{"compound": "ZnBe2Te3", "space_group": "No. 44", "method": "a search for surface states (r2SCAN)", "remark": "may differ on a face or cut of like energy", "theoretical band gap narrowing due to unoccupied surface states [eV]": 0.27, "theoretical extent of occupied surface states into the band gap [eV]": 0.00, "theoretical part of the energy gap Eg taken up by surface states [eV]": 0.27}
{"compound": "Y3RhGa3", "space_group": "No. 63", "method": "DFT (r2SCAN)", "elastic shear modulus [GPa]": 36, "elastic modulus (E) [GPa]": 95}
{"compound": "tetragonal Na2ZnSnS4", "method": "r2SCAN+rVV10", "bulk modulus B0 [GPa]": 33}
{"compound": "Ga2SiTe", "space_group": "No. 115", "method": "r2SCAN+rVV10", "theoretical E_gap [eV]": 0.5}
{"compound": "Y2Ni3Rh", "space_group": "No. 166", "method": "DFT (r2SCAN)", "bulk modulus B0 [GPa]": 138}
{"compound": "Ti3NbIr2", "space_group": "Pmmm", "method": "DFT (r2SCAN)", "average volume per atom [A^3/atom]": 16}
{"compound": "Ag2CdSnSe3S", "space_group": "Cm", "system": "neutral Se vacancy", "method": "r2SCAN+rVV10", "change in net spin moment caused by a single vacancy [μ_B]": 0.00}
{"compound": "Zn2Si2As3P", "space_group": "No. 5", "method": "hybrid DFT (HSE06)", "magnetization M [μB per atom]": 0.0}
{"compound": "Hf2SnC MAX phase(0001) surface", "method": "DFT (r2SCAN)", "remark": "on the Hf side of (0001), next to Hf", "r2SCAN activation energy for dissociation of adsorbed H2O [eV]": 0.20, "energy of dissociatively adsorbed H2O with adjacent fragments, using the r²SCAN functional [eV]": -4.56, "r²SCAN transition state energy for dissociative chemisorption of H2O [eV]": -0.649}
{"compound": "Na3Pd4H9", "space_group": "No. 166", "method": "DFT (r2SCAN)", "bulk modulus B0 [GPa]": 89}
{"compound": "Tc3Si", "space_group": "No. 71", "method": "DFT (r2SCAN)", "lowest antisite pair formation energy [eV]": 0.64}
{"compound": "Bi2MgSnO6", "space_group": "R3", "method": "hybrid DFT (HSE06)", "theoretical E_gap [eV]": 4.2}